Simulation summary

| formula | space group | case | functional | density of states within about 0.4 eV of the Fermi level [states/eV per atom] |
|---|---|---|---|---|
| Ti5PtZn2 | No. 12 | - | PBEsol | 1.205 |
| PdAl | No. 198 | substitutional Mg on the Pd site (Mg_Pd), 12.5% Mg | PBEsol | 0.210 |
| NiAuTe4 | No. 10 | - | r2SCAN+rVV10 | 0.513 |
| RuCo2 | No. 71 | - | TM | 1.374 |